With r2SCAN, we obtain for Tl2PaTaO8 (Cmmm) an electric field gradient (EFG) V_zz at thallium nuclei of 17.0 ×10²¹ V/m², an electric field gradient asymmetry η at the thallium nucleus of 0.71, an electric field gradient (EFG) V_zz at protactinium nuclei of 66.5 ×10²¹ V/m², an electric field gradient asymmetry η at the protactinium nucleus of 0.53, an electric field gradient (EFG) V_zz at tantalum nuclei of 14.2 ×10²¹ V/m² and an electric field gradient asymmetry η at the tantalum nucleus of 0.33. Calculations on Er2Mn2O7 pyrochlore with r2SCAN+U yield an electric field gradient (EFG) V_zz at manganese nuclei of 2.76 ×10²¹ V/m², an electric field gradient asymmetry η at the manganese nucleus of 0.00, an unsigned quadrupole coupling constant (QCC) of Mn of 22.0 MHz and a highest NQR transition frequency for Mn of 6.60 MHz. Calculations on triclinic C11H16Cl2N2O2Zn (No. 2) with r2SCAN+rVV10 yield an electric field gradient (EFG) V_zz at zinc nuclei of -3.46 ×10²¹ V/m², an electric field gradient asymmetry η at the zinc nucleus of 0.50, an unsigned quadrupole coupling constant (QCC) of Zn of 10.2 MHz and a highest NQR transition frequency for Zn of 2.93 MHz. Calculations on cubic CuNiCo4S8 (No. 216) with r2SCAN yield an electric field gradient (EFG) V_zz at copper nuclei of -0.14 ×10²¹ V/m², an electric field gradient asymmetry η at the copper nucleus of 0.00, an unsigned quadrupole coupling constant (QCC) of Cu of 0.755 MHz, a highest NQR transition frequency for Cu of 0.378 MHz, an electric field gradient (EFG) V_zz at nickel nuclei of 0.93 ×10²¹ V/m² and an electric field gradient asymmetry η at the nickel nucleus of 0.00. With r2SCAN+rVV10, we obtain for RbLiPaS3 (Cmcm) an electric field gradient (EFG) V_zz at rubidium nuclei of 2.02 ×10²¹ V/m², an electric field gradient asymmetry η at the rubidium nucleus of 0.08, an unsigned quadrupole coupling constant (QCC) of Rb of 6.53 MHz, a highest NQR transition frequency for Rb of 3.27 MHz, an electric field gradient (EFG) V_zz at lithium nuclei of -0.053 ×10²¹ V/m² and an electric field gradient asymmetry η at the lithium nucleus of 0.94. With r2SCAN, we obtain for tetragonal La5Ag4Ga (No. 123) an electric field gradient (EFG) V_zz at gallium nuclei of -4.10 ×10²¹ V/m², an electric field gradient asymmetry η at the gallium nucleus of 0.00, an unsigned quadrupole coupling constant (QCC) of Ga of 17.0 MHz and a highest NQR transition frequency for Ga of 8.48 MHz. With r2SCAN, we obtain for MgSi (P21/m) an electric field gradient (EFG) V_zz at magnesium nuclei of -1.10 ×10²¹ V/m², an electric field gradient asymmetry η at the magnesium nucleus of 0.12, an unsigned quadrupole coupling constant (QCC) of Mg of 5.28 MHz, a highest NQR transition frequency for Mg of 1.58 MHz, an electric field gradient (EFG) V_zz at silicon nuclei of -1.43 ×10²¹ V/m² and an electric field gradient asymmetry η at the silicon nucleus of 0.94. Calculations on Ag2CdSnBr6 (R3) with r2SCAN+rVV10 yield an electric field gradient (EFG) V_zz at cadmium nuclei of 0.37 ×10²¹ V/m², an electric field gradient asymmetry η at the cadmium nucleus of 0.00, an electric field gradient (EFG) V_zz at tin nuclei of 1.11 ×10²¹ V/m² and an electric field gradient asymmetry η at the tin nucleus of 0.00.